{"compound": "N vacancy near the interface of Al₀.₂₅Ga₀.₇₅N strained in-plane to the GaN(0001) lattice", "system": "interface 2: N-polar GaN(0001̄) against Al₀.₂₅Ga₀.₇₅N, site 6.2 Å into GaN with 4 Ga neighbours", "method": "hybrid DFT (HSE06)", "remark": "one site in one model; this method missed its lab check", "isotropic 69Ga hyperfine splitting constant of the atom bearing the most spin density, in the +2 charge state [MHz]": 71.0}
{"compound": "step Al(N(CH₃)₂)* → Al* + N(CH₃)₂* on the (111) face of Al₃Sc, Al/Sc-terminated", "method": "optB88-vdW//rev-vdW-DF2", "remark": "the same calculation in rev-vdW-DF2 missed its lab check", "activation barrier relative to the adsorbed reactant [eV]": 0.46}
{"compound": "the aqueous cleavage of the Al-O bond of Al(OH)2(H2O)-OSi(OH)3 (a cluster model of a silicate of Al) by oxalic acid", "system": "3 further explicit waters, etchant at 1 mol/L, a path on which the metal first binds the new group", "method": "PBE0-D3(BJ)/SMD//B3LYP-D4", "remark": "this method missed its lab check; the metal has fewer neighbors than in many solids, so may react far more easily than its film; the metal may hold too few waters; ωB97M-V's barriers on metals are below measured ones; forms with a further bridge, which can be much lower, were left out", "Gibbs energy of activation at 25 °C taken as the largest increase from the reactants or any preceding minimum [kJ/mol]": 54.4, "log10 of the Eyring rate constant per bond (s⁻¹) at 25 °C and 1 M etchant": 3.3}
{"compound": "one Sr atom on free-standing graphene with a divacancy whose 4 rim atoms are each terminated by one H", "method": "r²SCAN+rVV10", "remark": "not checked against measurements", "through-sheet diffusion barrier from where the atom lands [eV]": 3.47, "energy barrier for passing through the monolayer from its lowest-energy site [eV]": 3.56}
{"compound": "an isolated pair of neutral As and Se atoms", "system": "lowest electronic state found, relative to the separate atoms", "method": "scalar-relativistic CCSD(T)", "remark": "not checked against measurements", "interatomic potential at 1.3 Å [eV]": 32.47, "interatomic potential at 1.4 Å [eV]": 19.60, "interatomic potential at 1.5 Å [eV]": 10.94, "interatomic potential at 1.6 Å [eV]": 5.211, "interatomic potential at 1.8 Å [eV]": -0.811, "interatomic potential at 2 Å [eV]": -2.853}
{"compound": "amorphous In-Ga-Zn-O (In:Ga:Zn = 1:1:4)", "system": "O atom (neighbours Zn at 1.90 Å (which has 4 O), Zn at 1.97 Å (4 O), Zn at 1.98 Å (3 O), Zn at 1.99 Å (5 O); 3.06 Å from the defect) at an O vacancy holding one H (charge +1; as H on metal; the missing O was bonded to 4 Zn; nearest metals Zn at 2.0 Å, Zn at 2.0 Å, Zn at 2.0 Å, Zn at 3.0 Å and Zn at 3.4 Å)", "method": "DFT (r2SCAN)", "remark": "such values missed their lab check; a learned potential made the glass", "¹⁷O quadrupolar coupling constant C_Q [MHz]": -1.51, "asymmetry parameter η of the electric field gradient tensor": 0.73}
{"compound": "gas-phase dissociative electron attachment e⁻ + Bi(NMe2)2 → Bi(NMe2)⁻ + NMe2", "method": "B2GP-PLYP-D3(BJ)//ωB97X-D3(BJ)", "remark": "not checked against measurements", "0 K thermochemical limit for the reaction [eV]": 0.45}
{"compound": "Si₂N₂O", "space_group": "Cmc2₁, No. 36", "system": "Cu on the Si site (Cu_Si), charge -1, spin 1, about C1 symmetry, nucleus: Si with 1 O at 1.63 Å and 3 N at 1.69 to 1.74 Å, 3.14 Å from the atom with the most spin", "method": "hybrid DFT (HSE06)", "remark": "the isotropic part lacks core polarization", "smallest-magnitude principal value of the ²⁹Si hyperfine tensor [MHz]": 5.14, "middle principal silicon-29 HFC value by magnitude [MHz]": 6.90, "largest-magnitude principal value of the ²⁹Si hyperfine tensor [MHz]": 7.38}
{"compound": "GeO(OH)₂⁻(g) → GeO(OH)⁻(g) + OH(g)", "method": "ωB97M-V//ωB97X-D3(BJ)", "remark": "not checked against measurements", "energy change on dissociation at 0 K [eV]": 2.32}
{"compound": "SiOCH(CH3)2 adsorbed on Si-terminated C49-TiSi2(021) (axes a < c < b)", "method": "RPBE//rev-vdW-DF2", "remark": "the same calculation in rev-vdW-DF2 missed its lab check", "formation energy w.r.t. CH₄(g) + H₂O(g) + SiH₄(g) + H₂(g) [eV]": 1.67}
{"compound": "amorphous In-Ga-Zn-O (In:Ga:Zn = 1:2:1)", "system": "O atom (bonded to 1 In, 2 Ga and 1 Zn; 2.79 Å from the defect) at an O vacancy holding two H (charge +2; as one H on metal and a hydroxyl; the missing O was bonded to 1 In, 2 Ga and 1 Zn; nearest metals Zn at 1.8 Å, In at 2.0 Å, Ga at 2.4 Å, Ga at 2.8 Å and Ga at 3.2 Å)", "method": "DFT (r2SCAN)", "remark": "not checked against measurements; a learned potential made the glass; includes a lasting rearrangement of the glass; without the cell's charged background, about 0.2 eV higher per unit of positive charge; with the core hole its sign may differ", "initial-state ΔBE(O 1s) vs. the O mean in the defect-free film [eV]": 0.94, "initial-state ΔBE(O 1s) vs. the same atom without the defect [eV]": 0.23}
{"compound": "H-passivated Si(100)-2×1 with each dimer atom bonded to one H", "system": "reaction Si-H* + Ge2H6 → Si-GeH3* + GeH4, A = 1.18 nm², P = 10 Pa", "method": "transition-state theory on optB88-vdW//r²SCAN+rVV10", "remark": "r2SCAN+rVV10 missed its lab check on sticking probabilities; with estimated vibrations", "log10(k/s⁻¹) from the adsorbed state at 250 °C": -8.2}
{"compound": "a-InGaZnO₄", "system": "Zn atom (neighbours O at 1.90, 1.97 and 2.03 Å; H at 1.65 Å; nearest metal Ga at 2.97 Å; 1.65 Å from the defect) at an O vacancy holding two H (charge +2; as one H on metal and a hydroxyl; the missing O was bonded to 3 In and 1 Zn; nearest metals Zn at 1.7 Å, In at 2.2 Å, In at 2.3 Å, In at 2.5 Å and Zn at 3.0 Å)", "method": "r²SCAN ΔSCF", "remark": "not checked against measurements; a learned potential made the glass; without the cell's charged background, about 0.2 eV higher per unit of positive charge", "ΔBE(Zn 2p) relative to the Zn mean in the defect-free film [eV]": 0.52}
{"compound": "bare Ir(111)", "system": "Cl atom (in CH3Cl2Si; bonded to Si) of reacted SiMeCl3 (split into CH3Cl2Si (on Ir) and Cl (on Ir)), coverage 0.98 per nm²", "method": "RPBE ΔSCF on r²SCAN+rVV10 geometries", "remark": "not checked against measurements; other products may be lower", "core-level Cl 2p3/2 binding-energy shift (relative to Cl bonded to Si in gaseous SiMeCl3, after adding the adsorbate-free surface's work function) [eV]": -2.07}
{"compound": "amorphous In-Ga-Zn oxide (In:Ga:Zn = 10:1:1)", "system": "O atom (bonded to 4 In; 2.97 Å from the defect) at an O vacancy holding one H (charge +1; as H on metal; the missing O was bonded to 4 In; nearest metals In at 2.1 Å, In at 2.2 Å, In at 2.3 Å, In at 2.6 Å and In at 3.5 Å)", "method": "HSE06 on r²SCAN geometries", "remark": "such values missed their lab check; a learned potential made the glass", "¹⁷O quadrupolar coupling constant C_Q [MHz]": 2.18}
{"compound": "scission of chemisorbed Ta(CH₃O) into adsorbed Ta and adsorbed CH₃O on Al-terminated Al₃Ta(110)", "method": "harmonic transition-state theory on rev-vdW-DF2", "remark": "this method missed its lab check on barriers", "200 °C forward rate constant, log10(k/s⁻¹)": 1.3, "300 °C forward rate constant, log10(k/s⁻¹)": 3.1, "400 °C forward rate constant, log10(k/s⁻¹)": 4.4, "log10(k_rev/s⁻¹) at 300 °C, per site at unit coverages": 8.9}
{"compound": "an interstitial O2 molecule in amorphous In-Ga oxide (In:Ga = 1:2)", "system": "at a site beside a void where it rests at charge 0 as a triplet O2 molecule, with O bonded to In at 2.61 Å, and O bonded to no metal", "method": "DFT (r2SCAN)", "remark": "a learned potential made the glass; not checked against measurements, and a related check on crystals missed; one site in one model", "effective correlation energy U [eV]": 0.23}
{"compound": "atomic nitrogen overlayer on ZrSi₂(021) (Si termination, c < a < b)", "system": "cell cross-section 0.92 nm^2", "method": "RPBE//rev-vdW-DF2", "remark": "not checked against measurements; the surface itself rearranges", "adsorbate formation energy averaged over the layer, 17.5 nm⁻², with the chemical potential set by N₂(g) [eV]": -0.58, "adsorbate formation energy averaged over the layer, 18.6 nm⁻², with the chemical potential set by N₂(g) [eV]": -0.57}
{"compound": "wurtzite GaN", "space_group": "P63mc", "system": "Tc on Ga's site, net spin 1 μB at charge +1 and 0 μB at charge 0", "method": "DD-r²SCAN", "remark": "such values missed their lab check", "emission linewidth at 0 K for electron capture by the +1 charge state [eV]": 0.42, "full width at half maximum of the emission band at 0 K for hole capture at charge 0 [eV]": 0.42}
{"compound": "V₃Si", "space_group": "Pm3̄n, No. 223", "system": "randomly placed V vacancies, defect-to-lattice-site ratio 6.2:100, corresponding to 8% of the vanadium positions", "method": "r²SCAN on PBEsol geometries", "estimated relative weight of V states in the Fermi-level PDOS [%]": 99, "estimated relative weight of Si states in the Fermi-level PDOS [%]": 1}
{"compound": "amorphous In-Ga-Zn-O (In:Ga:Zn = 2:1:3)", "system": "Zn atom (neighbours O at 1.92, 2.01 and 2.13 Å; H at 1.59 Å; nearest metal Zn at 2.86 Å; 1.59 Å from the defect) at interstitial H (charge -1; as H on metal; nearest metals Zn at 1.6 Å, Zn at 1.7 Å, In at 2.9 Å, In at 3.1 Å and Zn at 3.3 Å)", "method": "r²SCAN ΔSCF", "remark": "not checked against measurements; a learned potential made the glass; usually not the lowest form at this charge; without the cell's charged background, about 0.2 eV higher per unit of positive charge", "ΔBE(Zn 2p) relative to the Zn mean in the defect-free film [eV]": 0.41}
{"compound": "*CH₃C(C)C(C)CH₂ + *O → *CH₂C(C)C(C)CH₂ + *OH on Ru(101̄5)", "method": "RPBE//rev-vdW-DF2", "remark": "not checked against measurements", "energy change of the surface reaction, each species adsorbed on its own [eV]": 0.44}
{"compound": "tetragonal TiBaO₃", "system": "Ta on the Ba site (Ta_Ba), Δμi = 0 for all elements, relative to the elemental phases", "method": "hybrid DFT (HSE06)", "remark": "the perfect host is probably unstable at 0 K; a hybrid suits this metal reservoir poorly; not checked against measurements", "formation energy with the Fermi level at midgap [eV]": -0.20, "favored charge state for the Fermi level at the gap center [e]": 3, "ΔEf(q = +3) with the Fermi energy at the VBM [eV]": -5.25, "ΔEf(q = +2) with the Fermi energy at the VBM [eV]": -2.19}
{"compound": "dissociation of adsorbed SiF(CH₃)₃ into adsorbed Si(CH₃)₃ and F on W(110)", "method": "RPBE//rev-vdW-DF2", "Ea,app (from the gas-phase reactant) [eV]": 1.27}
{"compound": "a-SiO₂ (4.1 OH/nm²)", "system": "reaction Ru(acac)2(CO)2 → Ru(acac)2(CO)* + CO (Ru(acac)2(CO)2 = bis(acetylacetonato)dicarbonylruthenium) at a full inhibitor layer of (dimethylamino)trimethylsilane (bound by SiMe3(NMe2) + H* → SiC3H9* + C2H7N; 2.8 per nm²), simulation cell cross-section 1.45 nm²", "method": "r²SCAN+rVV10", "remark": "not checked against measurements; one patch of a glass that a learned potential made; the separated products may be too high; the slab has a lower form", "ΔE_rxn (separated reactants → separated products) [eV]": 2.16}
{"compound": "reaction MoH2Cp2* → MoHCp2* + H* on Mo(110) precovered with 11.4 H per nm²", "system": "cell cross-section 1.75 nm^2", "method": "harmonic transition-state theory on RPBE//rev-vdW-DF2", "remark": "an adsorbed state may be short-lived; may be too fast, as any rise to the separated fragments isn't counted", "200 °C forward rate constant, log10(k/s⁻¹)": 9.3, "300 °C forward rate constant, log10(k/s⁻¹)": 10.0, "400 °C forward rate constant, log10(k/s⁻¹)": 10.5}
{"compound": "SH on P's site in free-standing monolayer phosphorene", "method": "r²SCAN+rVV10", "remark": "not checked against measurements", "formation energy when neutral (from α-S, H2 gas and black P) [eV]": 0.35, "formation energy when neutral (with P from the monolayer itself and the rest from the elements) [eV]": 0.44}
{"compound": "atomic Si adsorbate on the NiAl (110) facet terminated by both Al and Ni", "system": "1.4 Si/nm², most stable site", "method": "rev-vdW-DF2", "remark": "this method missed its lab check on pure metals", "adsorption energy (Si taken from solid Si, negative if exothermic) [eV]": 0.28}
{"compound": "ZrO₂ (amorphous)", "system": "one Kr atom, most favorable site in one cell, center to nearest glass atom 1.62 Å before insertion, shortest contact after insertion 2.70 Å for Kr–O", "method": "rev-vdW-DF2 on r²SCAN+rVV10 geometries", "remark": "not checked against measurements; a learned potential made the glass; bonds of the glass change", "solution energy (relative to the free gas, negative if bound) [eV]": 2.51}
{"compound": "Al(N(CH3)2)(acac) adsorbed on Al-terminated θ-CuAl2(001)", "system": "acac: acetylacetonate", "method": "rev-vdW-DF2", "shortest Al-Al bond length at the adsorbate/surface interface [Å]": 2.56, "d(C_ads–Al_surf), shortest [Å]": 2.14, "d(O_ads–Al_surf), shortest [Å]": 1.88, "d(N_ads–Al_surf), shortest [Å]": 2.05, "r_max(C–C), adsorbate-internal bonds [Å]": 1.52, "longest Al-O bond length in the adsorbate [Å]": 1.82}
{"compound": "clean InP(001)-(2×4) in the mixed-dimer model", "system": "reaction In(CH3)3(g) → In(CH3)2* + CH3* (dissociative adsorption; In(CH3)2 goes to the P atom and CH3 to the In atom) at the two atoms of one dimer (bare In and bare P), periodic surface cell, 2.77 nm²", "method": "r²SCAN+rVV10", "zero-point energy correction to the activation energy from the adsorbed state [eV]": 0.00, "ZPE contribution to the saddle-point energy relative to the separated reactants [eV]": 0.03, "zero-point vibrational contribution to ΔE_ads in the pre-reaction state [eV]": 0.02, "ZPE(product) − ZPE(separated reactants) [eV]": 0.04}
{"compound": "Ge₄Se₃S", "space_group": "P1̄, No. 2", "system": "Cl interstitial (Clᵢ), ordered phase of the alloy", "method": "G0W0@r²SCAN + r²SCAN+rVV10 relaxation energies", "remark": "a lower state may be missing; not converged with the cell's size; not checked against measurements", "transition level (1−/1+) above Ev [eV]": 0.72}